GGA-PBEsol gives Ge2WO5 (C2/m) a theoretical density of 5.697 g/cm3, a mean distance to the closest neighbouring atom of 1.881 angstrom, an a-axis length of 13.85 angstrom, a unit cell dimension b of 5.421 angstrom, a lattice parameter c of 6.945 angstrom and a conventional unit cell angle β of 113.8 degrees.